DFT results

KCuH3 [I4/mcm], -1.5% biaxial strain in the (001) plane by PET-OMAD-S (machine-learned potential) → lowest optical phonon at the zone centre (negative if imaginary) 92.32 cm⁻¹
ReWO6 [P4/mmm] by MACE-MPA-0 (machine-learned potential) → lowest optical phonon at the zone centre (negative if imaginary) -42.29 cm⁻¹
ordered MgS0.5Te0.5 [P3m1] by PBEsol → lowest optical phonon at the zone centre (negative if imaginary) 59.83 cm⁻¹
ordered Cd0.5Zn0.5Te [P3m1], (0001) biaxial strain, ε = -2.4% by PBE → lowest optical phonon at the zone centre (negative if imaginary) 32.87 cm⁻¹
AsSbSeTe2, atomically thin sheet by PBE → lowest optical phonon at the zone centre (negative if imaginary) 32.61 cm⁻¹
TaSbO5 [Cmcm] by CHGNet 0.3.0 (machine-learned potential) → lowest optical phonon at the zone centre (negative if imaginary) 44.29 cm⁻¹
ordered CdSe0.25S0.25Te0.5 [P2/m] by MACE-MPA-0 (machine-learned potential) → lowest optical phonon at the zone centre (negative if imaginary) -53.47 cm⁻¹
Zn5CoO6 [Cm] by MACE-MPA-0 (machine-learned potential) (remark: not the ground state) → lowest optical phonon at the zone centre (negative if imaginary) 89.76 cm⁻¹